First-principles data

## BaCu₂In₂Mg₄Sr (P4mm), 1/1 superlattice
MACE-MPA-0 (machine-learned potential) results
arithmetic mean of the Voigt and Reuss shear moduli: 14.09 GPa
Young's modulus E in the Hill approximation: 37.02 GPa
Hill-averaged Poisson ratio: 0.314
polycrystalline longitudinal sound velocity: 3.491 km/s
transverse elastic wave velocity in the polycrystal: 1.820 km/s
Debye temperature from elastic constants: 203.3 K